Calculated properties

We ran r²SCAN+U on CuCo3(PO4)4 (Pm) and found that its average phonon frequency of the Cu atoms is 251 1/cm, its average phonon frequency of the Co atoms is 244 1/cm, its average phonon frequency of the P atoms is 609 1/cm and its average phonon frequency of the O atoms is 513 1/cm.
When Mn2Pt2O7 (Fd-3m) is calculated with r²SCAN+U, the average phonon frequency ⟨ω⟩ is 372 1/cm, the Debye temperature θD from the average phonon frequency is 714 K, the largest gap in the vibrational density of states (VDOS) is 100 1/cm, the phonon zero-point energy EZP is 69.2 meV/atom and the cv at 298 K is 0.337 J/g·K.
When NaErSe2 (R-3m) is calculated with r²SCAN, the average phonon frequency of the Na atoms is 144 1/cm, the average phonon frequency of the Er atoms is 102 1/cm and the average phonon frequency of the Se atoms is 137 1/cm.
When Rb2NaCo(CN)6 (P21/c) is calculated with r²SCAN, the average phonon frequency of the Rb atoms is 62 1/cm, the average phonon frequency of the Na atoms is 175 1/cm, the average phonon frequency of the Co atoms is 340 1/cm, the average phonon frequency of the C atoms is 733 1/cm and the average phonon frequency of the N atoms is 507 1/cm.